Computed values

With PBE0-D3(BJ), we obtain for the gas-phase reaction InBr3(SMe2) → InBr3 + Me2S a d_reactant(In-S), leaving ligand of 2.628 Å, a total Wiberg-Mayer bond order to the leaving ligand of 0.48, a relaxed bond stiffness (inverse compliance) of the bond being cleaved of 74 N/m, a net charge on the dissociating ligand in the undissociated reactant from Bader analysis of 0.19 e and a non-ZPE-corrected dissociation energy to fragments in their unrelaxed geometries of 132 kJ mol⁻¹.

With PBE0-D3(BJ), we obtain for the gas-phase reaction InMe2(StBu) → InMe2 + StBu a d_reactant(In-S), leaving ligand of 2.398 Å, a total Wiberg-Mayer bond order to the leaving ligand of 1.04, a relaxed bond stiffness (inverse compliance) of the bond being cleaved of 166 N/m, a net charge on the dissociating ligand in the undissociated reactant from Bader analysis of -0.48 e and a non-ZPE-corrected dissociation energy to fragments in their unrelaxed geometries of 320 kJ mol⁻¹.

With PBE0-D3(BJ), we obtain for the gas-phase reaction InCl2(StBu) → InCl2 + StBu a d_reactant(In-S), leaving ligand of 2.347 Å, a total Wiberg-Mayer bond order to the leaving ligand of 1.08, a relaxed bond stiffness (inverse compliance) of the bond being cleaved of 202 N/m, a net charge on the dissociating ligand in the undissociated reactant from Bader analysis of -0.31 e and a non-ZPE-corrected dissociation energy to fragments in their unrelaxed geometries of 287 kJ mol⁻¹.